DFT results

At the HISS level, Zr2CoNiBi2 (P-4m2) shows a volume of 19.4 Å³/atom.
According to PET-MAD-S 1.6 (machine-learned potential), Mo1 Nb1 Si2 Ti4 (Pm) has a shear modulus (Hill average) of 75.54 GPa, a Young's modulus (Hill average) of 192.8 GPa, a highest zone-centre vibration of the computed cell of 315.4 cm⁻¹, an energy of mixing from Nb5MoSi2 and Ti5MoSi2 in the P-4m2 structure of -18.54 meV/atom, a Poisson's ratio (Hill average) of 0.276 and a longitudinal speed of sound in a polycrystal of 6.417 km/s.
According to HSE, neutral interstitial La in Ag1 Ge4 Ir3 La2 (C222) (30 atoms per supercell) has a density of states within about 0.4 eV of the Fermi level of 0.432 states/eV per atom.
According to GGA-PBEsol, Mg substituting for In in Cs2 I4 In1 Rb1 (P2/m) (sublattice concentration 1/4) has a substitution energy of 0.64 eV.
According to r²SCAN, the (10-10) surface of MgVN2 (R-3m) (4.2 Å film) has a work function of 4.23 eV.
At the r²SCAN level, a neutral Cl-on-Cu antisite in La5Cu4P4O4Cl2 (I4/mmm) (38-atom cell, from the pure elements) (remark: doubtful: the cell, or its vacuum, may be too small for this result) shows a defect formation energy of 0.69 eV.
At the optPBE-vdW level, Ge substituting for S (site 1 of 3) in 6H-ZnS (sublattice concentration 1/24) (remark: doubtful: the moment doesn't fit the electron count, so bands are partly filled on this k-mesh) shows a net spin moment of the cell of 0.629 μB and a largest spin moment on one atom of 0.165 μB.
At the r2SCAN+rVV10 level, the Co1 Ti1(100) surface (Pnma) (thickness t = 10.4 Å) shows a surface energy of 2.75 J/m2.
According to HSEsol, the (001) surface of LaRh4Sn6 (I-42m) (9.6 Å film) has a work function of 4.60 eV.
According to WC, Pb substituting for Mo in scheelite-type BaMoO4 (I41/a) (1 in 4) has a net spin moment of the cell of 2 μB and a largest spin moment on one atom of 0.803 μB.
According to GGA-PBEsol, the (100) surface of HfTiCu3 (P4/nmm) (7.9 Å film) has a surface energy of 2.28 J/m2.
According to r²SCAN, In substituting for Zn in Ta2MoZn (P4/mmm) (1 in 8) has a lattice constant a of 3.285 Å, a lattice constant c of 6.131 Å, a mean distance from the doped site to its 14 nearest neighbours of 3.008 Å and a change in volume per atom of 1.388 %.